Simulation summary

orthorhombic CrBr2F2 [Cmmm] | r2SCAN+U+rVV10 | largest on-site spin moment (sphere-integrated): 2.42 μ_B
monoclinic GdY3Ni4 [Pm] | r2SCAN meta-GGA | orbital-resolved DOS at EF for Gd 5d (eV⁻¹ per Gd atom): 0.79 | orbital-resolved DOS at EF for Gd 4f (eV⁻¹ per Gd atom): 0.030 | orbital-resolved DOS at EF for Y 4d (eV⁻¹ per Y atom): 0.75 | orbital-resolved DOS at EF for Ni 3d (eV⁻¹ per Ni atom): 0.32
tetragonal ordered SrIn1.5Ga2.5 [P-4m2] | r2SCAN meta-GGA | average QTAIM atomic volume of Sr: 20.8 Å^3 | average QTAIM atomic volume of In: 28.3 Å^3 | average QTAIM atomic volume of Ga: 23.0 Å^3
monoclinic SrMgGa [C2/m] | r2SCAN meta-GGA | orbital-resolved DOS at EF for Sr 4d (eV⁻¹ per Sr atom): 0.65 | orbital-resolved DOS at EF for Ga 4s (eV⁻¹ per Ga atom): 0.031 | orbital-resolved DOS at EF for Ga 4p (eV⁻¹ per Ga atom): 0.78
tetragonal SrMnSb2 [P4/nmm] | r2SCAN+rVV10 | NN Mn–Sb separation: 2.75 Å | shortest Sb–Sb distance: 3.11 Å | NN Sr–Sb separation: 3.42 Å
CuNi3Se6 [R3] | r2SCAN meta-GGA | average net Bader charge per Cu atom: 0.53 e | average net Bader charge per Ni atom: 0.49 e | average net Bader charge per Se atom: -0.34 e
monoclinic BiSn4Te2Se [P2/m] | r2SCAN+rVV10 | (ρλ)_max (worst transport axis): 22.5 ×10⁻¹⁶ Ω m²
Cu3CdCl8 [C2/m] | r2SCAN+rVV10 | hole density-of-states effective mass: 5.8 m_e | hole effective density of states (Nv) at 300 K: 3.5e+20 cm⁻³ | spacing between the uppermost valence band and the next one of like spin: 0.10 eV
orthorhombic La5Sn2Sb2 [Cmce], Mössbauer hyperfine parameters of 121Sb | r2SCAN+rVV10 | δIS (Sb, rel. to InSb): 1.17 mm/s | Sb quadrupole interaction eQV_zz: 2.07 mm/s | zz component of the Sb electric-field-gradient tensor in its principal axis system: 4.71 ×10²¹ V/m² | Sb quadrupolar asymmetry parameter ηQ: 0.97
monoclinic Sr2AuZnN [P21/m] | r2SCAN meta-GGA | orbital-resolved DOS at EF for Sr 4d (eV⁻¹ per Sr atom): 0.39 | orbital-resolved DOS at EF for Au 5d (eV⁻¹ per Au atom): 0.037 | orbital-resolved DOS at EF for Zn 3d (eV⁻¹ per Zn atom): 0.018 | orbital-resolved DOS at EF for N 2p (eV⁻¹ per N atom): 0.25
TlCaVBr6 [C2/c] | r2SCAN+U+rVV10 | conduction-band effective mass at 16° from [101]: 2.1 m_e | conduction-band effective mass at 18° from [10−1]: 4.3 m_e | me* along b: 4.8 m_e
monoclinic TiTeSe [P2/m] | r2SCAN+rVV10 | zz component of the Te electric-field-gradient tensor in its principal axis system: 11.7 ×10²¹ V/m² | Te quadrupolar asymmetry parameter ηQ: 0.82 | zz component of the Se electric-field-gradient tensor in its principal axis system: -4.46 ×10²¹ V/m² | Se quadrupolar asymmetry parameter ηQ: 0.58
tetragonal ordered Ba0.5Ca0.5F2 [I41/amd] | r2SCAN meta-GGA | formation energy per atom: -4.16 eV/atom
monoclinic Sr2UPuO6 [P21/c] | HSE06 hybrid DFT | theoretical VBM–CBM gap: 2.44 eV
monoclinic Na3Np2SbTe6 [C2/m] | r2SCAN+rVV10 | formation energy per atom: -1.06 eV/atom
triclinic C18H16CoN6O2S2 [P-1] | HSE06 hybrid DFT | theoretical VBM–CBM gap: 3.01 eV